Q: What does r2SCAN ΔSCF on HSE06 geometries give for an O atom (bonded to 3 Al at 1.73 to 1.89 Å; 1.8 Å from the defect's centre; 3.1 Å into the amorphous Al2O3 from the interface) at an O vacancy (charge +2; 1.9 Å into the amorphous Al2O3 from the interface) in a stack of amorphous HfO2 on amorphous Al2O3 (remark: atoms' shifts narrowly missed their lab check; one small model of the interface; includes a wider rearrangement of the stack)?
A: The core-level O 1s binding-energy shift (relative to the same atom without the defect) is 0.96 eV.

Task: estimate the LAK ΔSCF on r2SCAN geometries result for a hydroxyl's O at interstitial H (charge +1) in a-InZnO (In:Zn = 1:3) (remark: a learned potential made the glass; without the cell's charged background, about 0.2 eV higher per unit of positive charge; some sites include a lasting rearrangement of the glass).
Answer: core-level O 1s binding-energy shift (relative to its element's mean in the defect-free film, mean over 15 sites) 1.56 eV, core-level O 1s binding-energy shift (relative to its element's mean in the defect-free film, lowest of 15 sites) 0.91 eV, core-level O 1s binding-energy shift (relative to its element's mean in the defect-free film, highest of 15 sites) 2.25 eV, core-level O 1s binding-energy shift (relative to its element's mean in the defect-free film, mean over the 3 sites where it's bonded to 1 In and 2 Zn) 1.75 eV and core-level O 1s binding-energy shift (relative to its element's mean in the defect-free film, mean over the 9 sites where it's bonded to 3 Zn) 1.65 eV

Task: estimate the HSE06 ΔSCF on r2SCAN geometries result for an O atom (neighbours Ga at 1.82 Å (which has 4 O), Zn at 1.92 Å (4 O), In at 2.10 Å (4 O); 2.59 Å from the defect) at an O vacancy holding one H (charge -1; as H on metal; the missing O was bonded to 2 In, 1 Ga and 1 Zn; nearest metals In at 1.3 Å, In at 2.1 Å, Ga at 2.3 Å, Zn at 2.7 Å and Ga at 3.4 Å) in a-InGaZnO$_4$ (cooling rate 3 K/ps) (remark: not checked against measurements; a learned potential made the glass; metals trap two of the electrons, and in HSE06 such forms are almost never as stable as charge +1; without the cell's charged background, about 0.2 eV higher per unit of positive charge).
Answer: core-level O 1s binding-energy shift (relative to its element's mean in the defect-free film) -0.36 eV

Q: What does LAK ΔSCF on r2SCAN geometries give for an O atom (of a hydroxyl; neighbours In at 2.18 Å (which has 5 O), In at 2.30 Å (6 O), In at 2.63 Å (6 O); H at 0.978 Å; 0.98 Å from the defect) at interstitial H (charge +1; as a hydroxyl; nearest metals Zn at 2.7 Å, In at 2.7 Å, In at 2.9 Å, Zn at 3.0 Å and In at 3.2 Å) in amorphous In-Zn oxide (In:Zn = 2:1) (remark: a learned potential made the glass; without the cell's charged background, about 0.2 eV higher per unit of positive charge)?
A: The core-level O 1s binding-energy shift (relative to its element's mean in the defect-free film) is 1.58 eV.

Q: What does HSE06 ΔSCF on r2SCAN+rVV10 geometries give for an O atom (in a molecule with no bond to the surface; bonded to C; accepting 2 H bonds from O) of intact adsorbed HCOOH on amorphous SiO2 with 4.1 OH per nm² (coverage 0.69 per nm²) (remark: not checked against measurements; one small patch, and a learned potential made the glass; the surface is metastable, as it has a lower form)?
A: The core-level O 1s binding-energy shift (relative to O bonded to C in gaseous HCOOH) is -0.09 eV.

Q: What does HSE06 ΔSCF give for an O atom (bonded to 1 H at 0.98 Å and 2 Al at 1.80 to 1.81 Å; bonded to the added H; 0.5 Å into the amorphous SiO2 from the interface) at interstitial H (charge +1; 1.5 Å into the amorphous SiO2 from the interface) in a stack of amorphous Al2O3 on amorphous SiO2 (remark: atoms' shifts narrowly missed their lab check; one small model of the interface; includes a wider rearrangement of the stack; includes this model's interface dipole)?
A: The core-level O 1s binding-energy shift (relative to the mean line inside the amorphous Al2O3 without the defect) is 2.68 eV.

Q: What does HSE06 ΔSCF on r2SCAN geometries give for an O atom (of a hydroxyl; neighbours Zn at 1.97 Å (which has 4 O), Ga at 2.07 Å (5 O), Ga at 2.11 Å (5 O); H at 0.978 Å; 0.98 Å from the defect) at an O vacancy holding two H (charge +2; as one H on metal and a hydroxyl; the missing O was bonded to 1 In and 3 Zn; nearest metals In at 2.0 Å, Zn at 2.1 Å, Zn at 2.3 Å, Zn at 2.8 Å and Zn at 3.1 Å) in a-In–Ga–Zn–O with cation ratio In:Ga:Zn = 3:1:1 (remark: a learned potential made the glass; without the cell's charged background, about 0.2 eV higher per unit of positive charge)?
A: The core-level O 1s binding-energy shift (relative to its element's mean in the defect-free film) is 1.79 eV.

Q: What does r2SCAN ΔSCF on r2SCAN+rVV10 geometries give for an O atom (bonded to 2 Si of the surface) of reacted O3 (split into O (on Si) and O2 (on N and Si)) on bare (0001) face of beta-Si$_3$N$_4$ (coverage 0.67 per nm²) (remark: not checked against measurements; the surface is metastable, as it has a lower form; other products may be lower)?
A: The core-level O 1s binding-energy shift (relative to O bonded to O in gaseous O3) is -4.48 eV, the initial-state part of the O 1s shift (relative to O bonded to O in gaseous O3) is -2.43 eV and the final-state (screening) part of the O 1s shift (relative to O bonded to O in gaseous O3) is -2.05 eV.

Task: estimate the LAK ΔSCF on r2SCAN geometries result for an added O atom (bonded to 1 Ti at 1.76 Å and 1 Zr at 2.00 Å with an angle of 135°; 1.8 Å into the monoclinic ZrO2(010) from the electrode's outer plane) at interstitial O (1.8 Å into the monoclinic ZrO2(010) from the electrode's outer plane) in a stack of monoclinic ZrO2(010) between TiN(001) electrodes with 5.5 more O per nm² (remark: atoms' shifts narrowly missed their lab check; one small model of the interface; includes a wider rearrangement of the stack; the shift's zero is unsure by a few tenths of an eV).
Answer: core-level O 1s binding-energy shift (relative to the mean line 3 to 5.5 Å from the metal in the monoclinic ZrO2(010) without the defect) -1.14 eV

Task: estimate the r2SCAN ΔSCF on r2SCAN+rVV10 geometries result for an O atom (in ClMoO2; bonded to Mo) of the adsorbed product of the step MoO2Cl2 → MoO2Cl* + Cl* on clean Pt(111) (coverage 0.94 per nm²) (remark: not checked against measurements; the program warned about the relaxation's electronic state; the product may have lower forms).
Answer: core-level O 1s binding-energy shift (relative to O bonded to Mo in gaseous MoO2Cl2, after adding the adsorbate-free surface's work function) -2.91 eV, initial-state part of the O 1s shift (relative to O bonded to Mo in gaseous MoO2Cl2, after adding the adsorbate-free surface's work function) -0.16 eV and final-state (screening) part of the O 1s shift (relative to O bonded to Mo in gaseous MoO2Cl2, after adding the adsorbate-free surface's work function) -2.75 eV

Q: What does HSE06 ΔSCF give for an O atom (bonded to 2 Hf at 1.91 to 1.92 Å with an angle of 146°; 2.7 Å into the amorphous HfO2 from the interface) in a stack of HfO$_2$ on SiO$_2$ (both amorphous, model 2) (remark: atoms' shifts narrowly missed their lab check; one small model of the interface)?
A: The core-level O 1s binding-energy shift (relative to the mean line inside the amorphous HfO2) is -0.40 eV.

Task: estimate the PBEsol ΔSCF on HSE06+D3(BJ) geometries result for an O atom (bonded to 4 Sn at 2.18 to 2.24 Å; 7.6 Å into the SnO from the interface) in a stack of a-Al$_2$O$_3$-coated SnO(001) (remark: atoms' shifts narrowly missed their lab check; one small model of the interface).
Answer: core-level O 1s binding-energy shift (relative to the mean line inside the SnO) 0.00 eV, initial-state part of the O 1s shift (relative to the mean line inside the SnO) 0.00 eV and final-state (screening) part of the O 1s shift (relative to the mean line inside the SnO) 0.00 eV

Q: What does HSE06 ΔSCF give for an O atom (bonded to 4 Hf at 2.05 to 2.27 Å; 2.6 Å from the defect's centre; 4.4 Å into the amorphous HfO2 from the interface) at an O vacancy (charge 0; 4.2 Å into the amorphous HfO2 from the interface) in a stack of HfO$_2$ on (001)-oriented Si (remark: atoms' shifts narrowly missed their lab check; one small model of the interface)?
A: The core-level O 1s binding-energy shift (relative to the mean line inside the amorphous HfO2 without the defect) is 0.41 eV.

Q: What does HSE06 ΔSCF give for an O atom (bonded to 2 Si at 1.60 to 1.68 Å with an angle of 154°; 2.5 Å from the defect's centre; 0.3 Å into the amorphous SiO2 from the interface) at a regular Si-Si bond with added F (charge -1; 1.2 Å into the Si from the interface) in a stack of nitrogen-containing SiO$_2$ on the (001) surface of silicon (remark: atoms' shifts narrowly missed their lab check; one small model of the interface; atoms move off their sites)?
A: The core-level O 1s binding-energy shift (relative to the mean line inside the amorphous SiO2 without the defect) is -1.58 eV.

Q: What does HSE06 ΔSCF on r2SCAN geometries give for Bi at the Si position in sinoite (N$_2$OSi$_2$) (charge +1, atom: O with 1 Si at 1.66 Å and 1 Bi at 1.99 Å, 2.0 Å from the defect) (remark: such values missed their lab check)?
A: The core-level O 1s binding-energy shift (relative to the perfect crystal) is 0.48 eV.

Task: estimate the PBEsol ΔSCF on r2SCAN geometries result for Cl at the O position next to Cl at the O position in α-Al$_2$O$_3$ (charge 0, atom: O with 3 Al at 1.78 to 1.91 Å, 2.2 Å from the defect) (remark: such values missed their lab check).
Answer: core-level O 1s binding-energy shift (relative to the perfect crystal) -0.90 eV